Computed values

With DFT-r2SCAN, we obtain for Sc2RhNi (P4/mmm) a heat of formation of -0.78 eV/atom.
Calculations on ordered TiPtGe0.25Si0.75 (I-42m) with AM05 (remark: doubtful: it includes the strain energy of another functional's geometry) yield a heat of formation of -0.94 eV/atom.
Calculations on MgCdZn4Te6 (P3m1) with DFT-r2SCAN yield a heat of formation of -0.63 eV/atom.
Calculations on Ag2CdTiS2Te2 (Fmm2) with DFT-PBEsol yield a heat of formation of -0.43 eV/atom.
With r2SCAN+rVV10, we obtain for GaSbOS2 (P4/nmm) (remark: doubtful: it includes the strain energy of another functional's geometry) a heat of formation of -0.66 eV/atom.
With SCAN+rVV10, we obtain for La2OS2 (Ibam) a heat of formation of -3.07 eV/atom.
With PET-OMAD-S (machine-learned potential), we obtain for AlZr6Sn (P-6m2) a heat of formation of -0.36 eV/atom.
Calculations on Ba4BiCl5 (Immm) with DFT-PBEsol yield a heat of formation of -2.19 eV/atom.